DFT results

crystal & symmetry & case & method & remark & surface formation energy [J/m2] \\
\hline
La$_2$Ni$_3$Si$_2$(001) surface & C2/m & thickness t = 17.8 Å & WC & doubtful: it includes the strain energy of another functional's geometry & 1.78 \\
Li$_3$O$_4$U(100) surface & I4/mmm & thickness t = 6.7 Å & r2SCAN & doubtful: it includes the strain energy of another functional's geometry & 0.85 \\
Al$_4$Co$_5$W(110) surface & P4/mmm & thickness t = 3.9 Å & PET-OMat-S (machine-learned potential) & - & 2.27 \\
BaAuSbTe3 & P21/m & (010) surface, 8.9 Å film & vdW-DF2 & doubtful: it includes the strain energy of another functional's geometry & 0.22 \\